{"formula": "nickel disilicide (NiSi2)", "sg": "Fm-3m", "case": "solute La atoms, chemical-potential range limited by precipitation of the pure elements or by vacancies forming spontaneously, without other compounds as competing phases", "xc": "r2SCAN", "remark": "this method missed its lab check; this route is in doubt", "equilibrium activation energy of diffusion by Si vacancies, from its most stable site (Ni-rich) [eV]": -1.01, "equilibrium activation energy of diffusion by Si vacancies, from its most stable site (Si-rich) [eV]": -0.84}
{"formula": "Ga on Hf's site near the interface of amorphous HfO2 on amorphous InGaZn4O7", "case": "6.0 Å into the amorphous HfO2 from interface 2, at a site bonded to 6 O", "xc": "HSE06", "remark": "one site in one model", "net spin moment (charge state +3) [μB]": 0.00, "length of the Ga atom's shortest bond, to O (charge state +3) [Å]": 1.904, "intrinsic atomic orbital (IAO) charge of the Ga atom (charge state +3) [e]": 1.07}
{"formula": "beta-gallium oxide", "case": "pair made of a calcium atom occupying a gallium lattice site and a tin atom occupying a gallium lattice site, lowest-energy configuration for each charge state", "xc": "DD-r²SCAN", "remark": "not checked against measurements", "relaxation volume (charge +1, Fermi level at the valence band top) [Å³]": 18.9, "relaxation volume (charge +1, Fermi level at the conduction band bottom) [Å³]": 26.0}
{"formula": "H3PO4-assisted hydrolysis of the Si–O bond in the SiO2 cluster model SiF3-OSi(OSiH3)3 in aqueous solution", "case": "associative pathway, 3 additional explicit waters, etchant concentration 1 mol/L", "xc": "PBE0-D3(BJ)/SMD//B3LYP-D4", "remark": "this method missed its lab check", "Gibbs energy of the reactant complex relative to the separated reactants (25 °C) [kJ/mol]": 20.1, "Gibbs energy of the first intermediate relative to the separated reactants (adduct, 25 °C) [kJ/mol]": 6.7, "Gibbs energy of the second transition state relative to the separated reactants (H transfer, 25 °C) [kJ/mol]": 11.6, "Gibbs energy of the second intermediate relative to the separated reactants (adduct, 25 °C) [kJ/mol]": 1.9, "Gibbs energy of the fourth transition state relative to the separated reactants (Si-O breaks, 25 °C) [kJ/mol]": 34.2, "Gibbs energy of the product complex relative to the separated reactants (25 °C) [kJ/mol]": 29.7}
{"formula": "encounter complex of ScBr3 and (CH3)2NNH2 in the gas-phase protolysis yielding Sc(CH3N(CH3)NH)Br2 and HBr", "case": "spin multiplicity 1", "xc": "PW6B95-D3(BJ)//ωB97X-D3(BJ)", "remark": "not checked against measurements", "enthalpy at 298 K relative to the separated reactants [kJ/mol]": -181.9}
{"formula": "gas-phase dissociation ZnEt2(NH3) → ZnEt(NH3) + C2H5", "xc": "CCSD(T)//ωB97X-D3(BJ)", "remark": "not checked against measurements", "bond dissociation energy at 0 K [eV]": 3.00}
{"formula": "elementary step CH3C(O)2CHC(CH2)O* + * → CH3C(O)2CHC(CH)O* + H* on Rh(100)", "xc": "r²SCAN+rVV10//rev-vdW-DF2", "remark": "not checked against measurements", "reaction energy (each species adsorbed separately) [eV]": 0.30}
{"formula": "iridium monosilicide (IrSi)", "sg": "Pnma", "case": "He_i diffusion, via kick-out of Si by He, along the fastest diffusion direction, [010]", "xc": "PBEsol + harmonic transition-state theory on rescaled r²SCAN geometries and vibrations", "remark": "not checked against measurements; the barrier within one plane is at rougher settings; one hop wasn't confirmed by a DFT saddle, so a barrier may be higher; most of the impurity would be trapped at vacancies, so a measured diffusivity would be lower", "log10 of the diffusivity in m²/s (100 °C)": -20.1, "log10 of the diffusivity in m²/s (400 °C)": -13.7, "log10 of the diffusivity in m²/s (800 °C)": -10.8, "activation energy of diffusion (Arrhenius slope at 400 °C) [eV]": 1.06, "log10 of the diffusion prefactor D0 in m²/s (400 °C)": -5.8}
{"formula": "monolayer MoS2 with F_S substitutions at a density of 8.6 nm⁻²", "case": "removal of one surface atom as MoF6(g), surface area of 1.40 nm² per cell", "xc": "rev-vdW-DF2//r²SCAN+rVV10", "remark": "not checked against measurements; a rebuilt layer, which a real surface needn't reach; an upper bound; its electronic state is in doubt", "removal energy (at the easiest site found, with any ligands taken from the surface) [eV]": 9.18}
{"formula": "molybdenum disilicide (MoSi2)", "sg": "I4/mmm", "case": "disorder due to antisite defects, Bragg–Williams order parameter 0.50, with 1 for perfect order and 0 for complete disorder, initialized ferromagnetically", "xc": "PBEsol", "remark": "run without spin, though such a defect may be magnetic; the lattice partly rebuilt itself on relaxing; a cell changed shape, which a film might not allow; relaxed without spin", "rough share of the projected density of states at the Fermi level (on Mo) [%]": 82, "rough share of the projected density of states at the Fermi level (on Si) [%]": 18}
{"formula": "gold (Au)", "sg": "Fm-3m", "case": "substitutional P on the Au site at the 1/2⟨110⟩ 60° dislocation, b = 1/2⟨110⟩, ξ ∥ ⟨110⟩, (111) glide plane, defect repeated periodically every 8.7 Å along the line", "xc": "PBEsol", "distance from P to its nearest atom (in the bulk) [Å]": 2.56, "Löwdin charge of P (in the bulk) [e]": -0.57}
{"formula": "dimolybdenum carbide (Mo2C)", "sg": "Pbcn", "case": "boron interstitial, most favorable B site, 6 Mo + 2 C coordination, μ_B = μ(α-rhombohedral B)", "xc": "r²SCAN+rVV10 on rescaled r²SCAN geometries", "remark": "not checked against measurements", "solution energy (without zero-point energy) [eV]": 0.70}
{"formula": "PH3 on fluorinated h-La2O3(0001) (15.0 F/nm²)", "case": "molecular adsorption, coverage 0.83 nm⁻²", "xc": "rev-vdW-DF2//r²SCAN+rVV10", "remark": "not checked against measurements; one of several forms of this termination; the surface is metastable, as it has a lower form", "adsorption energy (negative if bound) [eV]": -0.41}
{"formula": "TaSi2(0001)/TaN(111)/TaSi2(0001) junction with C40 TaSi2 leads and 7 atomic planes of Ta-terminated rock-salt TaN", "case": "lowest layer named first, shared in-plane supercell holding 3:7:3 surface cells, peak strain 0.4%, angle between close-packed rows across the lower interface 17°, across the upper 17°", "xc": "PBEsol", "remark": "the same calculation in r2SCAN missed its lab check; an idealized interface", "work of adhesion (between the lower TaSi2 and the TaN) [J/m²]": 4.96}
{"formula": "SiO2 on (001)-oriented Si0.75Ge0.25 strained to match the silicon lattice", "case": "Ge atom (bonded to 3 Si at 2.42 to 2.71 Å and 1 Ge at 2.44 Å; 3.5 Å from the defect's centre; 6.5 Å into the Si0.75Ge0.25 from the other interface) at a Si vacancy (charge -2; 8.9 Å into the Si0.75Ge0.25 from the interface) in a stack", "xc": "HSE06 ΔSCF", "remark": "atoms' shifts narrowly missed their lab check; one small model of the interface; the alloy is an ordered stand-in", "core-level Ge 2p binding-energy shift (relative to the same atom without the defect) [eV]": -1.00}
{"formula": "gas-phase dissociation NiH(iPr-amd)⁺ → NiH⁺ + iPr-amd", "case": "iPr-amd: N,N'-diisopropylacetamidinato", "xc": "ωB97M-V//ωB97X-D3(BJ)", "remark": "not checked against measurements; a ground state's spin is unsure", "dissociation energy at 0 K [eV]": 4.29}
{"formula": "interstitial H near the Ge(001)/SiO2 interface", "case": "site in a-SiO2 at 2.4 Å from interface no. 2, bound to 1 O in the +1 state and to 1 H in the -1 state", "xc": "TASK", "remark": "one site in one model; shallow levels aren't counted; the defect moves or rebonds away from this site", "stable charge across the gap of Ge [e]": -1}
{"formula": "amorphous mixed oxide of indium, gallium and zinc in the atomic proportions 1:2:1", "case": "O atom (bonded to 2 Ga and 2 Zn; 2.89 Å from the defect) at an O vacancy with one H 3.9 Å away (charge -1; as H on metal; the missing O was bonded to 2 Ga and 1 Zn; the metals nearest to the vacant site are Ga at 1.3 Å, Ga at 2.1 Å, In at 2.1 Å, Ga at 3.3 Å and Ga at 3.4 Å)", "xc": "HSE06 on r²SCAN geometries", "remark": "such values missed their lab check; a learned potential made the glass; metals trap two of the electrons, and in HSE06 such forms are almost never as stable as charge +1; the sign means little, as η is near 1", "quadrupole coupling C_Q of ¹⁷O [MHz]": 2.79}
{"formula": "bare Ir(111)", "case": "C atom (in C14H17Ru; bonded to H and C, and to 2 Ir of the surface) of reacted Ru(EtCp)2 (split into C14H17Ru (on Ir) and H (on Ir)), coverage 0.98 per nm²", "xc": "RPBE ΔSCF on r²SCAN+rVV10 geometries", "remark": "not checked against measurements; other products may be lower", "core-level C 1s binding-energy shift (relative to C bonded to H, 2 C and Ru in gaseous Ru(EtCp)2, the lower in binding energy of 2 such, after adding the adsorbate-free surface's work function) [eV]": -0.63}
{"formula": "Pt2Al3", "sg": "P-3m1", "case": "unsupported 1.06-nm-thick nanosheet with (01-12) faces, made, 15-layer slab at 300 K, current in the [2-1-10] direction", "xc": "RPBE on rescaled r²SCAN geometries", "remark": "not checked against measurements", "ballistic conductance per width (Fermi level shifted by -0.2 eV) [G₀/nm]": 7.25, "ballistic conductance per width (Fermi level shifted by -0.1 eV) [G₀/nm]": 6.95, "ballistic conductance per width (Fermi level shifted by +0.1 eV) [G₀/nm]": 6.29, "ballistic conductance per width (Fermi level shifted by +0.2 eV) [G₀/nm]": 5.46}
{"formula": "bare Co(0001)", "case": "ordered monolayer of the carboxylic acid C11H5F17O2 (R-COOH → RCOO* + ½ H2, R = 1H,1H,2H,2H-perfluorodecyl), 2.72 molecules per nm², 1 per cell", "xc": "optB88-vdW on rev-vdW-DF2 geometries", "remark": "this kind of calculation missed its lab check; such changes were mostly too negative; noisy by about 0.05 eV", "change in work function on coating [eV]": 0.32}
{"formula": "second transition state in the aqueous cleavage of the Zr-N bond of Zr(OH)3-NHZr(OH)3 (a cluster model of the oxidised surface of a nitride of Zr) by H2O2 (keeping its O-O bond)", "case": "3 further explicit waters, etchant at 1 mol/L, a path on which the metal first binds the new group; at this point: H transfer", "xc": "ωB97M-V/SMD//B3LYP-D4", "Zr-N Wiberg bond order (bond to the leaving group)": 0.42, "intrinsic atomic orbital charge on the central Zr [e]": 1.70, "intrinsic atomic orbital charge on the leaving N [e]": -0.97}
{"formula": "O vacancy with added F near the amorphous HfO2/amorphous Al2O3 interface", "case": "d_int = 5.5 Å (in a-HfO2, from interface #1)", "xc": "HISS", "remark": "one site in one model; shallow levels aren't counted; includes a wider rearrangement of the stack", "stable charge across the gap of amorphous HfO2 [e]": 1}
{"formula": "threefold-coordinated Si atom with one dangling bond and three Si neighbours, near the interface between Al2O3 and Si(001)", "case": "0.5 Å into the Si from interface 2, the lower (001) face of Si against Al2O3, total charge 0, reaction: Si-H + H2O → Si-OH + H2", "xc": "r2SCAN", "remark": "one path at one site in one model; the reactants have a lower arrangement; only H's modes are counted; not checked against measurements", "zero-point correction to the forward barrier (with hydrogen) [eV]": -0.155, "zero-point correction to the forward barrier (with deuterium) [eV]": -0.110, "zero-point correction to the reverse barrier (with hydrogen) [eV]": -0.007, "zero-point correction to the reverse barrier (with deuterium) [eV]": -0.005, "zero-point correction to the reaction energy (with hydrogen) [eV]": -0.148, "zero-point correction to the reaction energy (with deuterium) [eV]": -0.105}